First-principles data

compound	symmetry	method	result
NiAuZn₄	C2/m	r2SCAN	avg. Bader vol. (Ni) 12.9 Å^3; avg. Bader vol. (Au) 20.1 Å^3; avg. Bader vol. (Zn) 12.3 Å^3
Ca2MgPuO6	P21/c	r2SCAN	volume per atom 12.6 A^3/atom